Simulation summary

When RbAgF$_{6}$ in R$\bar{3}$m, rhombohedral (under 1.5 GPa) is calculated with DFT (PBEsol), the volume is 15 Å³/atom. When PtTe$_{5}$ in P2/m, monoclinic is calculated with SOGGA, the volume is 27 Å³/atom. When SiCl$_{3}$ in R$\bar{3}$, rhombohedral (under 2 GPa) is calculated with PET-OMAD-S+D3(BJ) (machine-learned potential), the volume is 24 Å³/atom. When Zr2PtPdSi2 in Pmn21 is calculated with DFT-LDA, the volume is 16 Å³/atom. We ran MS2 on NaAlO$_{2}$ in I$\bar{4}$2d, tetragonal and found that its volume is 12 Å³/atom. We ran optPBE-vdW on ordered BiSbS₀.₅Se₀.₅Te₂ in Cm (+2% axial strain in the [001] direction) and found that its volume is 33 Å³/atom. We ran rigid-ion Morse (force field) on BaO in P6$_{3}$/m, hexagonal and found that its volume is 35 Å³/atom. We ran PET-OMat-S (machine-learned potential) on Ti2WAl in P4/mmm and found that its volume is 16 Å³/atom. When NbGaF$_{6}$ in P312, trigonal is calculated with r2SCAN meta-GGA (remark: doubtful: it relaxed to a cell whose proportions differ from the given one's by over 8%), the volume is 18 Å³/atom. We ran HSE06 hybrid DFT on Ag$_{2}$CdGeTe$_{4}$ in I$\bar{4}$2m, tetragonal and found that its volume is 32 Å³/atom. When WZr$_{3}$C$_{4}$ in Amm2, orthorhombic is calculated with DFT (PBEsol), the volume is 15 Å³/atom. When HfNbMo2N4 in P2/m is calculated with r2SCAN meta-GGA, the volume is 11 Å³/atom.